Calculated properties

Q: What does HSE give for Ca2AlNbO6 (P21/c)?
A: The E_form is -3.10 eV atom⁻¹.

Q: What does HSE give for monoclinic ZrMo2O8 (C2/c)?
A: The calculated direct gap Eg^dir is 4.53 eV, the calculated band gap including spin-orbit coupling is 4.40 eV, the mass per unit volume is 4.74 g/cc and the energy above the lowest-energy combination of other phases is 38 meV atom⁻¹.
In the lab, it shows a density of 4.771 g/cm³ (monoclinic, powder, X-ray density, X-ray diffraction).

Q: What does r²SCAN give for GaSiO3 (P-31m)?
A: The E_form is -2.46 eV atom⁻¹.

Q: What does r²SCAN give for BaFe2OS2 (Pmmn)?
A: The bulk modulus B0 is 55 GPa.

Task: estimate the r²SCAN result for BeCdGe2As4(121) surface (I-4).
Answer: surface energy 0.67 J m-2

Task: estimate the GGA-PBEsol result for Y2AuSn (Amm2).
Answer: mean atomic volume 25.1 Å3/atom

Task: estimate the r²SCAN result for ErNi3Al9(01-18) surface (R32) (ISPIN = 1).
Answer: E_vac − EF 4.12 eV

Q: What does HSEsol give for CuPt2S4 (P2/m)?
A: The mean atomic volume is 17.4 Å3/atom.

Task: estimate the HSE result for Bi(N3)3 (P-1).
Answer: calculated electronic band gap 2.99 eV

Task: estimate the r²SCAN+rVV10 result for BaRhPb(010) surface (Pnma).
Answer: E_vac − EF 2.90 eV

Task: estimate the r²SCAN result for orthorhombic Sr2SiO4(013) surface.
Answer: surface energy 0.99 J m-2

Task: estimate the Boltzmann equation in r²SCAN result for Ca2BiScO6 (P21/c).
Answer: r2SCAN coherence fraction κC/(κP + κC) at 300 K 12.5 %, ratio of largest to smallest principal lattice thermal conductivity at 300 K from the phonon Boltzmann equation at the r²SCAN level 1.18, lattice thermal conductivity along the least conductive direction at 300 K (BTE, r2SCAN) 3.89 W/mK, average frequency-normalised phonon broadening at 300 K at the r2SCAN level 2.6 % and isotropic average of the lattice thermal conductivity tensor at 300 K (Boltzmann transport, r2SCAN meta-GGA) 4.13 W/mK

Q: What does r²SCAN give for CuAl2-type FeGe2?
A: The average interband ε2 from 800 to 2500 nm is 39.8, the ⟨σ_abs⟩/V over the 700–1350 nm band for a small sphere in H₂O is 2.74 μm² per μm³ and the ⟨σ_abs⟩/V over the 400–700 nm band for a small sphere in H₂O is 7.3 μm² per μm³.

Task: estimate the r²SCAN result for ordered Hf0.5Zr0.5W2 (F-43m).
Answer: mean atomic volume 18.4 Å3/atom

Q: What does r²SCAN give for the (111) surface of pyrite-type PtSb2 (Pa-3)?
A: The surface energy is 1.11 J m-2.

Task: estimate the r²SCAN+rVV10 result for Cu2HgSnS4 (I-42m).
Answer: mean atomic volume 21.0 Å3/atom